DFT (PBEsol) predicts that the (11-20) surface of Cu2SnBi (P-6m2, #187) (6.4 Å film) (remark: doubtful) has a DOS within ~0.2 eV of E_F of 0.456 states/eV per atom. vdW-DF2 gives a film, in (0001) orientation, of Ni (about 10 Å thick, with Au for the outermost Ni) a DOS within ~0.2 eV of E_F of 1.242 states/eV per atom, a spin polarization near the Fermi level of -75.11 % and a maximum site-projected spin moment of 0.650 μB. DFT (PBEsol) gives the (110) surface of TaNiSi (F-43m, #216) (4.0 Å film) a DOS within ~0.2 eV of E_F of 1.472 states/eV per atom. DFT (PBEsol) predicts that a sheet of TiSnSe4 (C2/m) (2 layers) has a DOS within ~0.2 eV of E_F of 0.232 states/eV per atom. WC gives YRu2Si2 (I4/mmm, #139) a DOS within ~0.2 eV of E_F of 0.503 states/eV per atom. DFT (PBE) gives a film, in (100) orientation, of InSb (about 8 Å thick, with As for the outermost Sb) a DOS within ~0.2 eV of E_F of 0.501 states/eV per atom. DFT (PBEsol) gives the (010) surface of HfTaSi (Ima2) (12.6 Å film) a DOS within ~0.2 eV of E_F of 0.799 states/eV per atom. DFT (r2SCAN) gives the (11-20) surface of Ba2N (R-3m, #166) (9.8 Å film) a DOS within ~0.2 eV of E_F of 0.418 states/eV per atom. DFT (PBE) predicts that the (001) surface of Al (16.1 Å film) (remark: doubtful: the k-mesh, or the interpolation on it, may be too coarse) has a DOS within ~0.2 eV of E_F of 0.348 states/eV per atom. DFT (PBEsol) predicts that ordered PtGe0.5Si0.5 (P2_1/m, #11) has a DOS within ~0.2 eV of E_F of 0.247 states/eV per atom. DFT (r2SCAN) predicts that the (11-20) surface of Nb2SC MAX phase (6.5 Å film) has a DOS within ~0.2 eV of E_F of 0.738 states/eV per atom. WC predicts that 3R-TaS2 has a DOS within ~0.2 eV of E_F of 0.732 states/eV per atom and an average Fermi velocity of 2.801 10⁵ m/s. DFT (r2SCAN) gives the (110) surface of MnFePtCo (P4mm, #99) (6.1 Å film) a DOS within ~0.2 eV of E_F of 0.538 states/eV per atom, a spin polarization near the Fermi level of -50.71 % and a maximum site-projected spin moment of 4.082 μB. DFT (PBEsol) gives Mo a DOS within ~0.2 eV of E_F of 0.612 states/eV per atom and an average Fermi velocity of 8.083 10⁵ m/s. DFT (PBE) gives the (100) surface of CoB (Pnma, #62) (10.2 Å film) (remark: doubtful) a DOS within ~0.2 eV of E_F of 0.562 states/eV per atom. optB86b-vdW gives HfSTe (P3m1, #156) a DOS within ~0.2 eV of E_F of 0.224 states/eV per atom and an average Fermi velocity of 3.873 10⁵ m/s. PBE+D4 predicts that Cu2NI (C2, #5) has a DOS within ~0.2 eV of E_F of 0.715 states/eV per atom and an average Fermi velocity of 3.222 10⁵ m/s. DFT (r2SCAN) gives the (101) surface of L10 PdZn (P4/mmm, #123) (13.3 Å film) a DOS within ~0.2 eV of E_F of 0.276 states/eV per atom. PBE+D3(BJ) predicts that ZrPbPBr (Pmn2_1, #31) has a DOS within ~0.2 eV of E_F of 0.425 states/eV per atom. DFT-LDA gives the (10-10) surface of MoP (P6_3/mmc, #194) (8.3 Å film) a DOS within ~0.2 eV of E_F of 0.670 states/eV per atom. DFT (PBEsol) predicts that the (010) surface of ordered Ta0.5Nb0.5B (Amm2, #38) (8.2 Å film) has a DOS within ~0.2 eV of E_F of 0.591 states/eV per atom. DFT (r2SCAN) gives the (100) surface of LaCuAl3 (I4mm, #107) (10.6 Å film) a DOS within ~0.2 eV of E_F of 0.460 states/eV per atom. optB86b-vdW gives the (100) surface of β-Sn (I41/amd) (11.7 Å film) a DOS within ~0.2 eV of E_F of 0.516 states/eV per atom. DFT (PBE) gives a film, in (001) orientation, of LiAg2 (about 14 Å thick ({0001} on the underlying hexagonal axes), with Cu for the outermost Ag) a DOS within ~0.2 eV of E_F of 0.297 states/eV per atom.